ordered Sn₀.₅Si₀.₅O₂ in P-3m1, trigonal | PBE0 | computed minimum direct band gap 4.241 eV